* diamond cubic Si [Fd-3m], Al on Si's site next to a vacancy of Si, in its lowest form at each charge: HSE06 hybrid DFT (remark: the spin is unsure; it may have changed its form) change in defect formation energy at +2% biaxial strain in the (001) plane, most favorable orientation, charge state -1, Fermi level at the VBM 8 meV